DFT results

Task: estimate the r2SCAN result for Sc3SeS2 in Fddd.
Answer: shear elastic modulus 55 GPa and tensile modulus 140 GPa

Q: What does r²SCAN+rVV10 give for CsTaBr6 in R-3?
A: The shear elastic modulus is 9 GPa and the tensile modulus is 21 GPa.

Task: estimate the r²SCAN+rVV10 result for CsAgCuVTe4 in Pna21.
Answer: shear elastic modulus 10 GPa and tensile modulus 25 GPa

Q: What does r²SCAN+U give for lanthanum vanadium oxide (La3VO6) in Cmc21?
A: The shear elastic modulus is 45 GPa and the tensile modulus is 120 GPa.

Q: What does r²SCAN+rVV10 give for barium lanthanum silver selenide (Ba2LaAg5Se6) in C2/m?
A: The shear elastic modulus is 21 GPa and the tensile modulus is 55 GPa.

Task: estimate the r²SCAN+rVV10 result for AlGe2Si2As in Pmn21.
Answer: shear elastic modulus 56 GPa and tensile modulus 137 GPa

Q: What does r2SCAN give for Zn3TeS2 in Cc?
A: The shear elastic modulus is 32 GPa and the tensile modulus is 82 GPa.

Task: estimate the r²SCAN+rVV10 result for BaSe2 (barium diselenide) in C2/c.
Answer: shear elastic modulus 13 GPa and tensile modulus 35 GPa

Q: What does r2SCAN give for the In-Ga compound In3Ga4 in Pbcm?
A: The shear elastic modulus is 9 GPa and the tensile modulus is 26 GPa.

Task: estimate the r²SCAN+U result for TaV2O6(PO4) in P4/n.
Answer: shear elastic modulus 47 GPa and tensile modulus 104 GPa

Q: What does r2SCAN give for copper magnesium oxide (Cu2MgO4) in Pbcm?
A: The shear elastic modulus is 54 GPa and the tensile modulus is 140 GPa.

Q: What does r2SCAN give for PtSbAs in P213?
A: The shear elastic modulus is 82 GPa and the tensile modulus is 204 GPa.